Calculated properties

With DFT-r2SCAN, we obtain for monoclinic K₂Sn₂Se₅ (C2/c, no. 15) a shear modulus of 12 GPa and a Young's modulus of 30 GPa.
With DFT-r2SCAN, we obtain for monoclinic CsHgTe (C2/m, no. 12) a shear modulus of 4 GPa and a Young's modulus of 10 GPa.
With DFT-r2SCAN, we obtain for orthorhombic TaGe (Pnma, no. 62) a shear modulus of 54 GPa and a Young's modulus of 147 GPa.
Calculations on monoclinic Bi₇Cu₁₆NbO₃₂ (C2, no. 5) with r2SCAN+U yield a shear modulus of 52 GPa and a Young's modulus of 141 GPa.
With DFT-r2SCAN, we obtain for LaCuOS (P4/nmm) a shear modulus of 43 GPa and a Young's modulus of 112 GPa.
Calculations on TiMn2Al5 (P4/mmm) with DFT-r2SCAN yield a shear modulus of 52 GPa and a Young's modulus of 134 GPa.
Calculations on hexagonal Zr₆CoAs₂ (P6̄2m, no. 189) with r2SCAN+rVV10 yield a shear modulus of 74 GPa and a Young's modulus of 188 GPa.
With DFT-r2SCAN, we obtain for tetragonal SrMg₉Pt₂ (I4₁/amd, no. 141) a shear modulus of 20 GPa and a Young's modulus of 52 GPa.
With DFT-r2SCAN, we obtain for monoclinic Ti₈C₃N₂ (C2/m, no. 12) a shear modulus of 117 GPa and a Young's modulus of 288 GPa.
With r2SCAN+rVV10, we obtain for NiAs-type PtBi a shear modulus of 33 GPa and a Young's modulus of 92 GPa.
With r2SCAN+rVV10, we obtain for monoclinic Ti₆ON₅ (C2/m, no. 12) a shear modulus of 179 GPa and a Young's modulus of 444 GPa.
With DFT-r2SCAN, we obtain for trigonal Fe₅Sn (P3̄m1, no. 164) a shear modulus of 56 GPa and a Young's modulus of 149 GPa.
With DFT-r2SCAN, we obtain for orthorhombic Ga₄Sb₂O₉ (Pbam, no. 55) a shear modulus of 59 GPa and a Young's modulus of 150 GPa.
Calculations on sodalite-type Sr₄Al₆O₁₂S with DFT-r2SCAN yield a shear modulus of 33 GPa and a Young's modulus of 87 GPa.
With r2SCAN+rVV10, we obtain for tetragonal TiRhCu₂ (I4/mmm, no. 139) a shear modulus of 65 GPa and a Young's modulus of 175 GPa.
With DFT-r2SCAN, we obtain for UPt2Ga (P63/mmc) a shear modulus of 49 GPa and a Young's modulus of 133 GPa.
With DFT-r2SCAN, we obtain for cubic TiTa₃C₄ (Pm3̄m, no. 221) a shear modulus of 233 GPa and a Young's modulus of 564 GPa.
With r2SCAN+D4, we obtain for monoclinic Ta₂Te₃ (C2/m, no. 12) a shear modulus of 24 GPa and a Young's modulus of 60 GPa.
With r2SCAN+rVV10, we obtain for InSn2Sb (I-42d) a shear modulus of 21 GPa and a Young's modulus of 54 GPa.
Calculations on orthorhombic Y₄GaGe₃ (Pmm2, no. 25) with DFT-r2SCAN yield a shear modulus of 60 GPa and a Young's modulus of 144 GPa.
With r2SCAN+rVV10, we obtain for hexagonal SnW₁₇Se₃₆ (P6̄m2, no. 187) a shear modulus of 35 GPa and a Young's modulus of 86 GPa.
Calculations on rhombohedral Fe₅Co₄Ge (R3̄m, no. 166) with DFT-r2SCAN yield a shear modulus of 113 GPa and a Young's modulus of 287 GPa.
With DFT-r2SCAN, we obtain for TbNiGe (Pnma) a shear modulus of 61 GPa and a Young's modulus of 155 GPa.
With DFT-r2SCAN, we obtain for tetragonal Ba₂OTe (P4/nmm, no. 129) a shear modulus of 17 GPa and a Young's modulus of 44 GPa.